How well do first-principles methods describe Hf5GaSb3 (P63/mcm)?

Density: calculated: DFT-PBE 11.8 g/cm³; DFT (r2SCAN) 12 g/cm³ | measured: 12.398 g/cm³ (hexagonal, X-ray density)
Lattice constant a: calculated: DFT (r2SCAN) 8.583 Å | measured: 8.475 Å (hexagonal)
Lattice constant c: calculated: DFT (r2SCAN) 5.76 Å | measured: 5.719 Å (hexagonal)